DFT results

Compound  Symmetry  Case  Method  Remark  Result
transformation of Hf(OH)₃(OHfF₂(OH)) into HfF₃(OH) and Hf(OH)₄ by reaction with HF under aqueous conditions  -  un-ionized molecules at 1 M in pure water, without explicit solvation  ωB97M-V/C-PCM//B3LYP-D4  checked against only a few measurements  ΔG_rxn at 25 °C -39.4 kJ mol⁻¹
cubic trinickel silicide (Ni₃Si)  Pm-3m  lanthanum diffusing by the vacancy mechanism, on the Ni sublattice, in a pair with one Ni vacancy  optB86b-vdW on r²SCAN geometries  the same calculation in r2SCAN missed its lab check; an upper bound  Ea for diffusion at constant cv 0.24 eV
cubic iridium (Ir)  Fm-3m  Cr_Ir at the (111) CTB  PBEsol on r²SCAN geometries  not checked against measurements; this method finds another magnetic state  fault segregation energy on the r2SCAN ground-state site near the fault, not the most stable site in this method, negative means binding -0.092 eV
(Ge,Ce)-codoped Hf₀.₅Zr₀.₅O₂ in the non-polar Pbcn phase, with Ge on 3.12% and Ce on 3.12% of cation sites  -  relaxed lattice parameters and positions (zero stress), one Hf₁₅Zr₁₅GeCeO₆₄ SQS, no configurational averaging  r²SCAN  not checked against measurements  ΔE vs. Pca2_1 36.0 meV per formula unit
α-quartz silica  -  C(O)-Cuᵢ pair, most stable geometry for each charge state  HSEsol  the supercell may bias an open shell's anisotropy; not checked against measurements  lowest eigenvalue of the elastic dipole tensor in charge state 0 (positive for lattice expansion) 2.1 eV; intermediate principal elastic dipole component, charge 0 (sign convention: positive = expansive) 3.9 eV; largest principal value of the elastic dipole tensor in charge state 0 (positive for lattice expansion) 9.3 eV
amorphous In-Ga-Zn-O (In:Ga:Zn = 1:4:1)  -  O atom (bonded to 3 Ga; 2.80 Å from the defect) at interstitial H (charge -1; as a hydroxyl; nearest metals Ga at 2.3 Å, Ga at 2.5 Å, Ga at 2.5 Å, Ga at 2.6 Å and Ga at 2.7 Å)  r²SCAN  such values missed their lab check; a learned potential made the glass; it may ionize in a larger cell; metals trap two of the electrons, and in HSE06 such forms are almost never as stable as charge +1  ¹⁷O QCC (C_Q) 5.30 MHz; EFG asymmetry parameter η 0.26
monoclinic gallium oxide  -  Be(Ga) defect, charge 0, spin 1/2, on the Ga site with 4 O at a mean 1.84 Å, about Cs symmetry, nucleus: Ga with 6 O at 1.94 to 2.09 Å, 4.19 Å from the atom with the most spin, mean of 2 alike  HSE  -  ⁶⁹Ga quadrupole coupling constant 9.44 MHz; EFG asymmetry parameter η 0.38; Voronoi atomic spin population ρ 0.000 electrons
Ni_i in amorphous AlN  -  defect charge -1, energetically preferred site of each cell, arithmetic mean over cells  r²SCAN  this method missed its lab check; a learned potential made the glass; charge or spin leaves the guest in some cells  nearest-neighbour distance from Ni 1.96 Å
decomposition of adsorbed SiHBr to adsorbed SiBr and adsorbed H on silicon-terminated HfSi(210) (indexed with b < c < a)  -  -  harmonic transition-state theory on rev-vdW-DF2  this method missed its lab check on barriers  log10 of the forward rate constant in s⁻¹ at 200 °C 8.5; log10 of the forward rate constant in s⁻¹ at 300 °C 9.3; log10 of the forward rate constant in s⁻¹ at 400 °C 9.9; log₁₀(k_−1/s⁻¹), reverse step, per site with θ = 1 for each reacting adsorbate, T = 300 °C 10.9
P6_3mc ZnO with a substitutional Lu_Zn concentration of 5.9×10²⁰ cm⁻³ (1.39% of Zn sites)  -  periodically repeated neutral dopants, lattice constants fixed at the undoped r2SCAN values, no SOC  LAK on r²SCAN geometries  not checked against measurements  no. of mobile electrons per dopant atom 1
(2×1)-reconstructed Ge(100) surface with each dimer atom capped by a single H  -  etch step (*Ge)Ge(OH)3 + HF(g) → *GeH + GeF(OH)3(g) (HF breaking the last Ge-Ge back bond; once the site has reacted with 2 H2O), cell area 1.28 nm²  rev-vdW-DF2//r²SCAN+rVV10  not checked against measurements  ΔE_ads prior to reaction (< 0 when bound) -0.56 eV
silicon-I  -  Au(Si)-Crᵢ pair, total spin moment of 2 μB in the +1 charge state and 3 μB in the 0 charge state  HSE  may be a broken-symmetry spin state  (+/0) thermodynamic transition level above the valence band edge 0.24 eV; donor ionization energy (+/0) 0.90 eV
hydroxylated (0001) surface of α-Al₂O₃ at a bridging OH coverage of 15.3 nm⁻²  -  band of the C-C stretch of CH3 bonded to C (one mode per cell) at the reacting site after the step O-SiMe3* + ZnEt2 → O-ZnEt* + SiMe3Et (earlier: SiMe3(NMe2) binds at O-H and loses NMe2 as HNMe2), 1.4 nm² surface cell  GGA-PBEsol  not checked against measurements; another conformer than in r2SCAN+rVV10; the product may have lower forms; rough, from few k-points  IIR per cell (in-plane, x + y) 4.6 km/mol
SiH₃N(CH₃)₂ adsorbed on (100)-oriented, Co/Si-terminated CoSi after prior adsorption of 3.4 CO per nm²  -  supercell area of 1.17 nm²  rev-vdW-DF2  an adsorbed state may be short-lived; it may split as it lands  d_max(Si-H) within the adsorbate 1.89 Å
trigonal Ni₂Al₃  P-3m1  Co(Al) defect, lowest of the nonequivalent sites, elemental-reference or zero-vacancy-energy bounds for the rich limits, equilibrium with other compounds disregarded  r²SCAN  not checked against measurements  dissolution energy of Co from bulk Co (Ni-rich) 0.71 eV; dissolution energy of Co from bulk Co (Al-rich) 1.77 eV
4H-silicon carbide  -  C(Si)-N(C) pair, 4H polytype, charge 0, spin 1/2, on the hexagonal site of C and the quasi-cubic site of Si, about Cs symmetry, nucleus: Si with 4 C at 1.88 to 1.94 Å, 3.05 Å from the atom with the most spin, mean of 2 alike  DD-PBE0 on HSE06 geometries  the isotropic part lacks core polarization  isotropic hyperfine constant a(²⁹Si) -20.0 MHz; ²⁹Si anisotropic HFCC A_aniso (A∥ = A_iso + 2A_aniso) -1.98 MHz
HfSiO4  I41/amd  B on Si's site next to Si on Hf's site, charge 0, spin 1/2, about C1 symmetry, nucleus: O with 2 Si at 1.67 to 1.86 Å and 1 Hf at 2.24 Å, 2.48 Å from the atom with the most spin  HSE  a lower, rearranged state exists  ¹⁷O A_iso -12.7 MHz; ¹⁷O dipolar hyperfine coupling T (A∥ = a_iso + 2T) -6.73 MHz; oxygen-17 quadrupole coupling constant (QCC) 4.46 MHz; EFG asymmetry parameter η 0.73; Voronoi atomic spin population ρ 0.036 electrons; PAW-sphere s spin population of the atom 0.002 electrons
bilayer MoSSe with the Se–Se interface (S–Mo–Se/Se–Mo–S) and AbA BcB stacking  -  at 1 GPa vertical pressure, sites listed from the bottom up, capitals for anions  rev-vdW-DF2  not checked against measurements  electrostatic potential jump from the vacuum below to the vacuum above -51.6 mV; interlayer shear mode frequency in the rigid-layer approximation 22.1 cm-1; rigid-layer compressional mode frequency 38.0 cm-1; energy difference between the two topmost valence bands at K 62 meV; V_top − V_bottom (mean electrostatic potential at each layer's atoms) -47.7 mV
protonolysis reaction Mo(CH₂CHCH₂)₄(g) + N₂H₄(g) → Mo(CH₂CHCH₂)₃(NH₂NH)(g) + CH₃CHCH₂(g)  -  -  transition-state theory with Eckart tunneling on PW6B95-D3(BJ)//ωB97X-D3(BJ)  the same calculation in ωB97M-V missed its lab check on rates  log₁₀ of the rate coefficient in cm³ molecule⁻¹ s⁻¹ at 100 °C in the high-pressure limit -27.3; log₁₀ of the rate coefficient in cm³ molecule⁻¹ s⁻¹ at 200 °C in the high-pressure limit -24.6; log₁₀ of the rate coefficient in cm³ molecule⁻¹ s⁻¹ at 300 °C in the high-pressure limit -22.8; log₁₀ of the rate coefficient in cm³ molecule⁻¹ s⁻¹ at 400 °C in the high-pressure limit -21.4
amorphous In-Ga-Zn-O (In:Ga:Zn = 1:3:6)  -  O atom (bonded to 1 Ga and 2 Zn; 1.95 Å from the defect) at an O vacancy (charge +2; the missing O was bonded to 1 Ga and 3 Zn; nearest metals Zn at 1.7 Å, Ga at 2.3 Å, Ga at 2.6 Å, Zn at 2.8 Å and Zn at 2.8 Å)  r²SCAN  such values missed their lab check; a learned potential made the glass; includes a lasting rearrangement of the glass  ¹⁷O QCC (C_Q) 4.84 MHz; EFG asymmetry parameter η 0.50
reaction Pt(CH3)3Cp(g) + 16 N2O(g) → Pt(s) + 8 CO2(g) + 7 H2(g) + 16 N2(g)  -  -  ωB97M-V with measured sublimation enthalpies  this method missed its lab check  ΔH_298K for the reaction -49.28 eV
bixbyite indium oxide  -  Y(In) defect, indium site of C2 point symmetry, charge q = +2, scattering from mobile carriers omitted, [defect] = 1 × 10²⁶ m⁻³  HSE06 (partly with r²SCAN force constants) + T-matrix and Boltzmann transport  the same calculation in r2SCAN missed its lab check on dopants that give free carriers; the defect's scattering is probably a little low  average inverse phonon lifetime due to defects at 0.5 THz 0.060 ns⁻¹; average inverse phonon lifetime due to defects at 1 THz 0.91 ns⁻¹; average inverse phonon lifetime due to defects at 1.5 THz 4.5 ns⁻¹; average inverse phonon lifetime due to defects at 2 THz 15 ns⁻¹; average inverse phonon lifetime due to defects at 3 THz 71 ns⁻¹; average inverse phonon lifetime due to defects at 4 THz 73 ns⁻¹
fluorinated monoclinic HfO2(-111), with 18.3 F per nm²  -  surface F atom (bonded to Hf, and to Ta of the adsorbate; 0.1 Å above the adsorbate-free surface's top heavy atom) beside intact adsorbed TaCl5, coverage 0.76 per nm²  r²SCAN ΔSCF on r²SCAN+rVV10 geometries  its lab check passed, but had no case like this; the surface is metastable, as it has a lower form; partly dissociated, with a bond stretched by over 18%; a bond of the surface opens  F 1s BE (vs. E_vac of the adsorbate-free surface, one-point calibration to experiment) 692.96 eV
clean Mo(110)  -  band of the bend of CH bonded to two C and Mo (the 6th highest in wavenumber of 6 such; 2 modes per cell) at the reacting site after the step aniline → NHPh* + H* (aniline dissociates at a bond to H), 1.1 nm² surface cell  r²SCAN+rVV10  such values missed their lab check in r2SCAN+rVV10; the product may have lower forms  harmonic vibrational frequency (intensity-weighted average) 699 cm-1
O interstitial in amorphous InGaZnO₄ (cooling rate 270 K/ps)  -  charge -2, as an oxide ion, with O bonded to Ga at 2.03 Å, Zn at 2.04 Å, In at 2.12 Å, In at 2.14 Å  r²SCAN  a learned potential made the glass  highest harmonic vibrational frequency of the defect atoms (host fixed) 567 cm-1; net atomic charge of that O from Bader analysis -1.30 e
clean anatase-TiO₂(101)  -  reaction AlMe2(OiPr) → AlMe(OiPr)* + Me* (dissociative adsorption), cell area 1.16 nm²  r²SCAN+rVV10  charges from the smooth valence density  net Bader charge of the reacting Ti at the TS 2.25 e; net Bader charge of the reacting O at the TS -1.42 e; net Bader charge of the reacting Al at the TS 2.38 e; net Bader charge of the reacting C at the TS -0.37 e
2H-WS₂ (P63/mmc) substitutionally doped with selenium to 3.7×10²⁰ cm⁻³ (1% of the sulfur sites)  -  neutral dopants periodically arranged in the layered bulk, cell fixed to the undoped r2SCAN+rVV10 one, spin-orbit interaction omitted  LAK on r²SCAN+rVV10 geometries  not checked against measurements  no. of free carriers per dopant (host conduction or valence band) 0.00
TaP  I41md  free-standing 0.57 nm thick (001) film, 4 atomic layers, unlike faces with the top one Ta-terminated, with 9 N atoms/nm² adsorbed in an ordered layer on the top face, 300 K, current along the more conductive in-plane <100> axis  PBEsol on rescaled r²SCAN geometries  not checked against measurements  ballistic Landauer conductance per unit width at μ − EF = -0.2 eV 7.35 G₀/nm; ballistic Landauer conductance per unit width at μ − EF = -0.1 eV 8.86 G₀/nm; ballistic Landauer conductance per unit width at μ − EF = +0.1 eV 5.18 G₀/nm; ballistic Landauer conductance per unit width at μ − EF = +0.2 eV 4.38 G₀/nm
W  Im-3m  kink in the step along [1-11] on the (110) surface, unreconstructed, from the vicinal (13 11 -4) and (11 7 -2) surfaces with kinks 9.1 and 7.3 Å apart and terraces 9.3 and 8.7 Å wide, mean of its two sorts of kink  GGA-PBEsol  the same calculation in r2SCAN+rVV10 missed its lab check  kink formation energy Ek 454 meV; estimated mean kink–kink distance for noninteracting thermal kinks at T = 25 °C 6.4e+06 nm; estimated mean kink–kink distance for noninteracting thermal kinks at T = 200 °C 9300 nm; estimated mean kink–kink distance for noninteracting thermal kinks at T = 400 °C 340 nm
amorphous In-Ga-Zn-O (In:Ga:Zn = 5:1:3)  -  In atom (bonded to 6 O at 2.12 to 2.36 Å), pristine, quenched model 5  r²SCAN with semicore states  such values missed their lab check, which had only other elements; a learned potential made the glass  quadrupole coupling constant C_Q of ¹¹⁵In 122 MHz
earliest intermediate in the water-mediated cleavage of the Si-O bond joining SiF₃ to OSiH₃ (a SiO₂ cluster model) in water  -  6 further explicit waters, in pure water, associative path; at this point: adduct  B3LYP-D4/C-PCM  -  interatomic distance r(Si-O) for the bond to the departing group 1.660 Å
amorphous In-Ga-Zn oxide (In:Ga:Zn = 3:2:1)  -  In atom (neighbours O at 2.12, 2.14, 2.16, 2.18, 2.19 and 2.19 Å; nearest metal Ga at 2.95 Å), defect-free, quenched sample 3  r²SCAN ΔSCF  not checked against measurements; a learned potential made the glass  XPS chemical shift ΔEb of the In 3d level relative to its mean in the defect-free film -0.51 eV